Simulation summary

Crystal, Space group, Method, Result
Mn3Cr3V2O16, P1, r2SCAN+U, effective mass of electrons at an angle of 4° to the crystallographic a axis 5.8 mₑ; electron effective mass m* along a direction tilted 4° from the reciprocal axis b* 17 mₑ
C8H24Ge4MnN2S10, I-4, r2SCAN+rVV10, CBM effective mass 4.40 mₑ
CaMnSn2Br8, P2/m, r2SCAN+U+rVV10 shifted to the HSE06 gap, long-wavelength index of refraction 2.14; high-frequency dielectric constant 4.60; index of refraction n for 589 nm light 2.26; Δn(λ → ∞) 0.007; optical anisotropy Δn (589 nm) 0.028; Abbe number (νd) 12
BaRu3Ge6, Cmcm, r2SCAN, average volume of barium atoms by Bader partitioning 27.1 Å3; average volume of ruthenium atoms by Bader partitioning 17.4 Å3; average volume of germanium atoms by Bader partitioning 19.8 Å3
Li2O2, Pnma, r2SCAN, ΔE(VB1–VB2) 0.00 eV
Ti2TaRu, P4/mmm, r2SCAN, plasma energy ħω_p 5.06 eV; Fermi-surface rms average of vF 4.13 ×10⁵ m/s; interconnect figure of merit ρλ 8.73 ×10⁻¹⁶ Ω m²; lowest plasma frequency ωp 3.46 eV; largest intraband plasma frequency 5.69 eV; resistivity scaling figure of merit ρλ for the best axis 6.78 ×10⁻¹⁶ Ω m²
C6H7NO6S2, P-1, r2SCAN+rVV10 shifted to the HSE06 gap, lowest photon energy with direct absorption coefficient α_dir ≥ 1 μm⁻¹ 5.02 eV; theoretical onset energy in excess of the band gap Eg 0.05 eV; lowest photon energy with direct absorption coefficient α_dir ≥ 10 μm⁻¹ 5.17 eV; coefficient of direct absorption for 589 nm light 0.00 per μm; theoretical maximum power conversion efficiency of a 0.5 μm thick solar cell from direct absorption 0.0 %
Ca2Ag3In2, C2/m, r2SCAN, real part of the dielectric function at 633 nm -14; Im(ε) at 633 nm 13
Y3Ni2Ge7, Cmmm, r2SCAN, plasma energy ħω_p 3.99 eV; Fermi-surface rms average of vF 6.38 ×10⁵ m/s; interconnect figure of merit ρλ 20.9 ×10⁻¹⁶ Ω m²; lowest plasma frequency ωp 2.86 eV; largest intraband plasma frequency 4.95 eV; resistivity scaling figure of merit ρλ for the best axis 14.0 ×10⁻¹⁶ Ω m²
C3H5N4NaO6, P21/c, r2SCAN+rVV10, CBM effective mass 22.00 mₑ
Ca6Rh2Au, Immm, r2SCAN, plasma energy ħω_p 2.36 eV; Fermi-surface rms average of vF 3.47 ×10⁵ m/s; interconnect figure of merit ρλ 32.8 ×10⁻¹⁶ Ω m²; lowest plasma frequency ωp 2.12 eV; largest intraband plasma frequency 2.53 eV; resistivity scaling figure of merit ρλ for the best axis 29.4 ×10⁻¹⁶ Ω m²
C24H22N8O8Zn, P-1, r2SCAN+rVV10, zinc 3d occupation number per atom 10; barycentre of the filled part of the Zn 3d band referenced to the valence band edge Ev -4.70 eV; carbon 2p occupation number per atom 2.8; barycentre of the filled part of the C 2p band referenced to the valence band edge Ev -5.08 eV; oxygen 2p occupation number per atom 4.7; barycentre of the filled part of the O 2p band referenced to the valence band edge Ev -4.03 eV
La2FeCoSi2, P-4m2, r2SCAN, interband imaginary permittivity ε″ at 0.5 eV 20; interband imaginary permittivity ε″ at 0.75 eV 29; interband imaginary permittivity ε″ at 1 eV 35; interband imaginary permittivity ε″ at 1.25 eV 29; interband imaginary permittivity ε″ at 1.5 eV 23; interband imaginary permittivity ε″ at 2 eV 14
CsBe2InF8, C2/m, HSE06, theoretical energy band gap 7.53 eV
CsBiTeO6, P312, r2SCAN, cesium 5p occupation number per atom 6.0; barycentre of the filled part of the Cs 5p band referenced to the valence band edge Ev -5.16 eV; bismuth 6s occupation number per atom 1.0; barycentre of the filled part of the Bi 6s band referenced to the valence band edge Ev -8.59 eV; bismuth 6p occupation number per atom 1.1; barycentre of the filled part of the Bi 6p band referenced to the valence band edge Ev -3.60 eV
BaCu4Se3, Cmcm, HSE06, theoretical energy band gap 0.69 eV